First-principles data

2H-MoS₂ (P6₃/mmc), Ru_Mo, in the growth environment that most promotes this defect / r2SCAN+rVV10 with HSE06 band edges / charge-state +2 formation energy (EF at the VB maximum): 1.73 eV / charge-state +1 formation energy (EF at the VB maximum): 1.75 eV / charge-state 0 formation energy (EF at the VB maximum): 2.29 eV / charge-state -1 formation energy (EF at the VB maximum): 3.55 eV / charge-state -2 formation energy (EF at the VB maximum): 5.28 eV